bare anatase TiO2(101), recoil ejection of O from the surface, kick along the outward normal to the O atom, which has 3 O-Ti bonds to the surface and lies 0.64 Å below the highest atom, 1.16 nm² cell at 0 K, one trajectory after a recoil of 10.32 eV by r2SCAN molecular dynamics -> normal component of the O kinetic energy after 4.89 fs 9.41 eV, normal component of the O kinetic energy after 10.25 fs 6.90 eV, normal component of the O kinetic energy after 15.62 fs 4.40 eV, normal component of the O kinetic energy after 23.82 fs 2.83 eV, normal component of the O kinetic energy after 33.96 fs 1.81 eV, normal component of the O kinetic energy after 44.33 fs 1.27 eV